First-principles data

RPBE+D3 gives the In2Al2N3P (010) surface [Cm, #8] (7.0 Å thick film) (remark: doubtful: it includes the strain energy of another functional's geometry) a surface formation energy of 1.18 J/m². DFT (r2SCAN) predicts that the B32 LiZn (111) surface (3.5 Å thick film) (remark: doubtful: it includes the strain energy of another functional's geometry) has a surface formation energy of 0.57 J/m². r²SCAN+rVV10 predicts that the zinc blende aluminum nitride (110) surface (6.2 Å thick film) (remark: doubtful: it includes the strain energy of another functional's geometry) has a surface formation energy of 2.71 J/m². SevenNet-l3i5 (machine-learned potential) gives the NbMo (100) surface [Cmmm, #65] (8.1 Å thick film) a surface formation energy of 2.55 J/m². When Si (Fd-3m) is measured, the surface energy is 1.81 J/m² (single crystal, (110) face, double cantilever beam). DFT-PBE gives the silicon-II (110) surface (11.9 Å thick film) a surface formation energy of 1.11 J/m². DFT-PBEsol predicts that the (110) surface of TiNbSi4 [F222] (8.3 Å film) has a surface formation energy of 2.64 J/m². DFT (LDA) predicts that the Zn2AsBr (11-20) surface [R3m, #160] (8.1 Å thick film) has a surface formation energy of 0.32 J/m². As measured, Ag (Fm-3m) has a mean surface energy of 1.1 J/m². SCC-DFTB (tight binding) gives the 4H-silver (0001) surface [P6_3/mmc, #194] (7.0 Å thick film) a surface formation energy of 1.10 J/m². WC gives the Al2PAs (100) surface [Pmn2_1, #31] (9.9 Å thick film) (remark: doubtful: it includes the strain energy of another functional's geometry) a surface formation energy of 0.89 J/m². MACE-MPA-0 (machine-learned potential) gives the (001) surface of HfZr2N3 [I4/mmm] (20.6 Å film) a surface formation energy of 1.38 J/m². DFT-PBEsol gives the NaSb (001) surface [P2_1/c, #14] (11.2 Å thick film) (remark: doubtful: it includes the strain energy of another functional's geometry) a surface formation energy of 0.26 J/m². DFT-PBEsol gives the Pt5NiSi3 (010) surface [Amm2, #38] (11.3 Å thick film) a surface formation energy of 1.71 J/m². DFT-PBEsol gives the TiNiSi2 (100) surface [Pmn2_1, #31] (7.6 Å thick film) a surface formation energy of 1.63 J/m². When InAs (F-43m) is measured, the surface energy is 0.43 J/m² (single crystal, (110) face, indentation). WC gives the wurtzite indium arsenide (10-10) surface [P6_3mc, #186] (11.2 Å thick film) (remark: doubtful: it includes the strain energy of another functional's geometry) a surface formation energy of 0.48 J/m². PBE+rVV10L gives the CuBiOTe (100) surface [P4/nmm, #129] (4.0 Å thick film) (remark: doubtful: it includes the strain energy of another functional's geometry) a surface formation energy of 0.47 J/m². DFT (r2SCAN) gives the Hf3Zr3SiC2N3 (010) surface [Cm, #8] (10.0 Å thick film) (remark: doubtful: it includes the strain energy of another functional's geometry) a surface formation energy of 3.15 J/m². MACE-MPA-0 (machine-learned potential) gives the Fe3Sn (110) surface [Fm-3m, #225] (6.3 Å thick film) a surface formation energy of 1.43 J/m². DFT-PBEsol gives the yttrium niobate (001) surface [P2/c, #13] (10.5 Å thick film) a surface formation energy of 1.02 J/m². MEAM (force field) predicts that the fcc iridium (110) surface [Fm-3m, #225] (5.5 Å thick film) has a surface formation energy of 3.06 J/m². MACE-MPA-0+D3(BJ) (machine-learned potential) predicts that the KLaTi2O6 (100) surface [I-42m, #121] (5.5 Å thick film) has a surface formation energy of 1.08 J/m². PET-OMAD-S (machine-learned potential) predicts that the thortveitite-type indium germanate (110) surface (5.3 Å thick film) has a surface formation energy of 1.00 J/m². PET-OMat-S (machine-learned potential) predicts that the Mn3Pt (0001) surface [P6_3/mmc, #194] (4.0 Å thick film) has a surface formation energy of 2.07 J/m². DFT (LDA) gives the (11-20) surface of Al2NP [P3m1] (3.5 Å film) a surface formation energy of 0.58 J/m². WC predicts that the β′-AuZn (110) surface (6.7 Å thick film) (remark: doubtful: it includes the strain energy of another functional's geometry) has a surface formation energy of 1.20 J/m². DFT-PBE predicts that the hafnium silicate (001) surface [P2_1/c, #14] (10.0 Å thick film) has a surface formation energy of 0.95 J/m². DFT-PBE predicts that the (110) surface of L10 IrV [P4/mmm] (5.8 Å film) (remark: doubtful: it includes the strain energy of another functional's geometry) has a surface formation energy of 2.96 J/m². MEAM (force field) gives the (110) surface of FeAl [Pm-3m] (8.3 Å film) a surface formation energy of 1.67 J/m². DFT (LDA) predicts that the (100) face of anhydrite (calcium sulfate) (7.0 Å thick film) (remark: doubtful: it includes the strain energy of another functional's geometry) has a surface formation energy of 0.39 J/m². DFT-PBEsol gives the (100) surface of In2BAlN4 [I-4] (11.4 Å film) a surface formation energy of 2.40 J/m². MACE-MPA-0 (machine-learned potential) predicts that the (010) surface of Ga3AlAs4 [Cm] (9.9 Å film) has a surface formation energy of 0.54 J/m². DFT (LDA) predicts that the AuPdSn2 (11-20) surface [P-3m1, #164] (8.4 Å thick film) (remark: doubtful: it includes the strain energy of another functional's geometry) has a surface formation energy of 1.15 J/m². As measured, TiO2 (rutile, P42/mnm) has a mean surface energy of 2.2 J/m² (surface enthalpy). DFT-PBEsol predicts that the rutile titanium dioxide (100) surface (9.2 Å thick film) has a surface formation energy of 0.81 J/m².